DFT results

Compound  Symmetry  System  Functional  Remark  Result
tetragonal Al₂GaBN₄ (100)  I4̄, No. 82  8.5 Å film  HSE06  doubtful: a missing or small moment may come from starting with too little spin, or none  calculated smallest direct gap 0.566 eV
breyite (CaSiO3)  P-1  S substituting for O (site 1 of 9), 1 in 36  evGW0@r²SCAN  -  calculated widest gap near the Fermi level 7.040 eV; calculated gap between filled and empty levels 7.040 eV
TlSe-type InGaTe2  I4/mcm  P substituting for Te, 1 in 16  vdW-DF2  -  calculated gap between filled and empty levels 0.000 eV
trigonal Y₃PSe₂ (112̄0)  P3̄m1, No. 164  8.0 Å film  rev-vdW-DF2  -  density of states within about 0.2 eV of the Fermi level 0.613 states/eV per atom
orthorhombic potassium metaplumbate  Cmc2₁, No. 36  Bi-on-Pb substitution, 1 in 6  vdW-DF-cx  doubtful: the moment doesn't fit the electron count, so bands are partly filled on this k-mesh  net spin moment of the cell 0.890 μB; largest spin moment on one atom 0.162 μB
tetragonal AlZr₄As  P4/mcc, No. 124  neutral As vacancy defect, 24-atom cell  r2SCAN  -  mean outward shift of the defect site's first shell of neighbours -0.030 Å; largest shift of a host atom 0.198 Å
D024 Pt₃Ti  P6₃/mmc, No. 194  Na-on-Ti substitution (site 2 of 2), 1 in 8  HSE06  -  density of states within about 0.4 eV of the Fermi level 0.373 states/eV per atom
orthorhombic Ru₂CaSrO₆  Amm2, No. 38  P-on-O substitution (site 2 of 4), 1 in 18  HSE12s  -  density of states within about 0.4 eV of the Fermi level 0.221 states/eV per atom